Compound, Functional, Remark, Result
chromium(110) on an yttrium tantalate (010) substrate, r²SCAN+rVV10 with HSE06 band edges, -, electron barrier height 1.15 eV
"SrHg(110)/strontium fluoride (110) Schottky contact, coincidence cell 2", r²SCAN+rVV10 with HSE06 band edges, this method failed a lab check: a barrier's change between two metals on one substrate, electron barrier height 1.16 eV; hole barrier height 7.91 eV
aluminum(111)/cadmium oxide (100) Schottky contact, r²SCAN+rVV10 with HSE06 band edges, this method failed a lab check: a barrier's change between two metals on one substrate, electron barrier height -1.53 eV; hole barrier height 2.41 eV
titanium nitride (100)/single-layer WSi2N4 contact, r²SCAN+rVV10 with HSE06 band edges, "this method failed a lab check: a barrier's change between two contacts, against spectra", electron barrier height 0.0649 eV; hole barrier height 2.63 eV
P63/mmc Ti(0001) on Pbcm PbO(100), r²SCAN+rVV10 with HSE06 band edges, this method failed a lab check: a barrier's change between two metals on one substrate, electron barrier height 0.440 eV; hole barrier height 2.46 eV
erbium contact to CdZnTe2(001), r²SCAN with HSE06 band edges, this method failed a lab check: a barrier's change between two contacts on one III–V crystal; this method failed a lab check: a barrier's change between two nitrides or other such compounds on Si or Ge; 4f levels left out, electron barrier height 0.275 eV; hole barrier height 1.20 eV
Pd7Se2(001)/mercuric fluoride (100) Schottky contact, r²SCAN+rVV10 with HSE06 band edges, this method failed a lab check: a barrier's change between two metals on one substrate, electron barrier height 0.0269 eV; hole barrier height 2.46 eV
zinc(0001)/beryllium sulfide (111)B Schottky contact, r²SCAN+rVV10 with HSE06 band edges, this method failed a lab check: a barrier's change between two metals on one substrate, electron barrier height 1.97 eV; hole barrier height 2.11 eV
vanadium nitride (100)/strontium oxide (100) Schottky contact, r²SCAN+rVV10 with HSE06 band edges, this method failed a lab check: a barrier's change between two metals on one substrate, electron barrier height 1.93 eV; hole barrier height 2.84 eV
NiSi on InP(110), r²SCAN with HSE06 band edges, this method failed a lab check: a barrier's change between two contacts on one III–V crystal; this method failed a lab check: a barrier's change between two nitrides or other such compounds on Si or Ge, electron barrier height 0.239 eV; hole barrier height 1.10 eV
graphite/single-layer gallium(II) sulfide contact, r²SCAN+rVV10 with HSE06 band edges, "this method failed a lab check: a barrier's change between two contacts, against spectra", electron barrier height 1.00 eV; hole barrier height 2.27 eV
"terbium arsenide (100)/sodium bromide (100) Schottky contact, coincidence cell 2", r²SCAN+rVV10 with HSE06 band edges, this method failed a lab check: a barrier's change between two metals on one substrate; 4f levels left out, electron barrier height 1.93 eV; hole barrier height 3.41 eV
scandium diboride (11-20)/hexagonal gallium nitride (11-20) Schottky contact, r²SCAN+rVV10 with HSE06 band edges, this method failed a lab check: a barrier's change between two metals on one substrate, electron barrier height 0.339 eV; hole barrier height 2.86 eV
ThNi2(10-11)/strontium oxide (100) Schottky contact, r²SCAN+rVV10 with HSE06 band edges, this method failed a lab check: a barrier's change between two metals on one substrate, electron barrier height 0.952 eV; hole barrier height 3.82 eV
monolayer Sb2Te3 on Re(0001), r²SCAN+rVV10 with HSE06 band edges, "this method failed a lab check: a barrier's change between two contacts, against spectra", electron barrier height -0.331 eV; hole barrier height 1.06 eV
Cu on AlAs(001), r²SCAN with HSE06 band edges, this method failed a lab check: a barrier's change between two contacts on one III–V crystal; this method failed a lab check: a barrier's change between two nitrides or other such compounds on Si or Ge, electron barrier height 0.957 eV; hole barrier height 1.04 eV